1. Sr2Zn3In5 (P-4m2): r2SCAN minimum zinc–indium bond distance d_min 2.65 Å, first-neighbor distance r(Zn–Zn) 2.70 Å, first-neighbor distance r(In–In) 2.98 Å, minimum strontium–zinc bond distance d_min 3.49 Å
2. copper barium tin selenide (I222): r2SCAN+rVV10 minimum copper–selenium bond distance d_min 2.30 Å, minimum tin–selenium bond distance d_min 2.55 Å, minimum barium–selenium bond distance d_min 3.38 Å
3. Cs2TlCuBr4 (Cmcm): r2SCAN+rVV10 minimum copper–bromine bond distance d_min 2.45 Å, minimum thallium–copper bond distance d_min 3.16 Å, minimum cesium–bromine bond distance d_min 3.42 Å
4. Ti6PtZn5 (Cmmm): r2SCAN minimum titanium–zinc bond distance d_min 2.74 Å, minimum titanium–platinum bond distance d_min 2.75 Å
5. YAg2Zn5 (Immm): r2SCAN minimum silver–zinc bond distance d_min 2.57 Å, minimum yttrium–silver bond distance d_min 3.18 Å
6. GdPd2Au3 (Imm2): r2SCAN minimum palladium–gold bond distance d_min 2.69 Å, minimum gadolinium–palladium bond distance d_min 3.13 Å
7. In7Br9 (Pa-3): r2SCAN+rVV10 minimum indium–bromine bond distance d_min 2.69 Å
8. CaPdGa4 (Cmcm): r2SCAN minimum palladium–gallium bond distance d_min 2.47 Å, first-neighbor distance r(Ga–Ga) 2.66 Å, minimum calcium–gallium bond distance d_min 2.91 Å
9. CsNpSbO6 (Imma): r2SCAN+U minimum antimony–oxygen bond distance d_min 1.96 Å, minimum neptunium–oxygen bond distance d_min 2.04 Å, minimum cesium–oxygen bond distance d_min 3.20 Å
10. YCu6Ga4 (P-6m2): r2SCAN minimum copper–gallium bond distance d_min 2.40 Å, minimum yttrium–gallium bond distance d_min 3.05 Å
11. Hf4Zn3Al (Pmm2): r2SCAN minimum zinc–aluminum bond distance d_min 2.53 Å, first-neighbor distance r(Zn–Zn) 2.53 Å, minimum hafnium–zinc bond distance d_min 2.83 Å
12. La6Ag5Al (Cmmm): r2SCAN minimum lanthanum–silver bond distance d_min 3.20 Å, minimum lanthanum–aluminum bond distance d_min 3.31 Å
13. RaLa2CoS5 (I4/mcm): r2SCAN minimum cobalt–sulfur bond distance d_min 2.27 Å, minimum lanthanum–sulfur bond distance d_min 2.85 Å, minimum radium–sulfur bond distance d_min 3.43 Å
14. Ce3GeO8 (I-42m): r2SCAN minimum germanium–oxygen bond distance d_min 1.79 Å, minimum cerium–oxygen bond distance d_min 2.20 Å
15. CoTaTe2 (P21/c): r2SCAN+rVV10 first-neighbor distance r(Co–Co) 2.46 Å, minimum cobalt–tellurium bond distance d_min 2.55 Å, minimum cobalt–tantalum bond distance d_min 2.61 Å
16. Fe2AlB2 (Cmmm): r2SCAN first-neighbor distance r(B–B) 1.74 Å, minimum iron–boron bond distance d_min 2.13 Å, minimum aluminum–boron bond distance d_min 2.25 Å
17. KSmMgCl6 (P-31c): r2SCAN+rVV10 minimum magnesium–chlorine bond distance d_min 2.51 Å, minimum samarium–chlorine bond distance d_min 2.70 Å, minimum potassium–chlorine bond distance d_min 3.09 Å
18. Rb3H3P2O8 (C2/m): r2SCAN minimum hydrogen–oxygen bond distance d_min 1.20 Å, minimum phosphorus–oxygen bond distance d_min 1.51 Å, minimum rubidium–oxygen bond distance d_min 2.84 Å
19. Ca4PdAg2 (R-3m): r2SCAN minimum calcium–silver bond distance d_min 3.08 Å, minimum calcium–palladium bond distance d_min 3.11 Å
20. NaAg2Cl4 (Imma): r2SCAN+rVV10 minimum silver–chlorine bond distance d_min 2.48 Å, minimum sodium–chlorine bond distance d_min 2.66 Å
21. Y2Nb4Al3N3 (C2/c): r2SCAN minimum niobium–nitrogen bond distance d_min 2.14 Å, minimum yttrium–nitrogen bond distance d_min 2.41 Å, first-neighbor distance r(Al–Al) 2.79 Å
22. Rh2IrS6 (C2/m): r2SCAN minimum rhodium–sulfur bond distance d_min 2.33 Å, minimum iridium–sulfur bond distance d_min 2.35 Å
23. Li2AgBi3Se6 (C2/m): r2SCAN minimum lithium–selenium bond distance d_min 2.82 Å, minimum silver–selenium bond distance d_min 2.85 Å, minimum bismuth–selenium bond distance d_min 2.89 Å
24. CsNaPaBr6 (P-31c): r2SCAN+rVV10 minimum protactinium–bromine bond distance d_min 2.81 Å, minimum sodium–bromine bond distance d_min 2.93 Å, minimum cesium–bromine bond distance d_min 3.56 Å